Simulation summary

B2GP-PLYP-D3(BJ)//ωB97X-D3(BJ) gives the gas-phase ion-pair formation e⁻ + Ru(CO)4(NCMe) → Ru(CO)3(NCMe)⁻ + CO⁺ + e⁻ (NCMe: acetonitrile) (remark: not checked against measurements) a thermochemical threshold at 0 K of 14.34 eV.

r²SCAN gives Pca2₁ HfO₂ with Ce on 12.5% of the cation sites, clustered on neighbouring sites (supercell of Hf₂₈Ce₄O₆₄, σij = 0 for all components) a tr(ε^S)/3 (static, relative) of 24.4, a static dielectric constant for E ∥ a (long axis), clamped cell of 21.3, an ε22^S (static) of 26.2 and a static relative permittivity εr along the polar c-axis at constant strain of 25.6.